amorphous In-Ga-Zn-O (In:Ga:Zn = 1:3:6), Ga atom (bonded to 4 O; 3.81 Å from the defect) at an O vacancy holding one H (charge +1; as H on metal; the missing O was bonded to 1 Ga and 2 Zn; nearest metals Ga at 1.8 Å, Zn at 1.9 Å, Zn at 2.3 Å, Zn at 2.6 Å and Ga at 3.3 Å) by r²SCAN (remark: such values missed their lab check; a learned potential made the glass) -> C_Q(⁷¹Ga) -22.2 MHz, ηQ 0.87
gas-phase dissociative electron attachment e⁻ + Si(NMe2)3(NEtMe) → Si(NMe2)2(NEtMe)⁻ + NMe2 by B2GP-PLYP-D3(BJ)//ωB97X-D3(BJ) (remark: not checked against measurements) -> thermochemical onset at 0 K 3.27 eV